Simulation summary

## dehydrated amorphous SiO₂ with strained, exposed Si sites and 1.4 free OH/nm², surface O atom (bonded to 2 Si, and to Zr of the adsorbate; 1.4 Å below the adsorbate-free surface's top heavy atom) beside reacted Zr(NEtMe)4 (split into C9H24N3Zr (on O and Si) and C3H8N (on Si)), coverage 0.69 per nm²
r2SCAN ΔSCF on r2SCAN+rVV10 geometries results
remark: its lab check passed, but had no case like this; one small patch, and a learned potential made the glass; the surface is metastable, as it has a lower form; other products may be lower
O 1s BE (vs. E_vac of the adsorbate-free surface, one-point calibration to experiment): 537.79 eV
O 1s binding energy shift relative to the substrate peak: -0.38 eV
initial-state part of BE(O 1s) − BE(substrate O 1s): 0.32 eV
core-hole screening contribution to the O 1s BE shift relative to the substrate signal: -0.70 eV